compound & system & method & remark & isotropic P-31 hyperfine coupling of the atom with the most spin (charge state +1) [MHz] \\
\hline
P on Si's site with added H near the interface of nitrided SiO2 on the polar faces of 4H-SiC & 5.8 Å from interface 1 into the 4H-SiC, Si-face (0001) 4H-SiC in contact with nitrided SiO$_2$ & HSE06 hybrid DFT & one site in one model; this method missed its lab check & 397.7 \\